Computed values

transition-state theory on ωB97M-V//r²SCAN+rVV10 predicts that tetrakis(tert-butoxo)hafnium adsorbed on a full inhibitor layer of acetic acid (bound by AcOH + OH* → C2H3O2* + H2O; 3.4 per nm²) on amorphous SiO2 with 4.1 OH per nm² (1.45 nm² cell, gas at 10 Pa) (remark: not checked against measurements; one patch of a glass that a learned potential made; the slab has a lower form; with estimated vibrations) has a log10(equilibrium coverage) of the molecularly adsorbed species at 250 °C, as a fraction of sites and with reactions neglected of -6.3.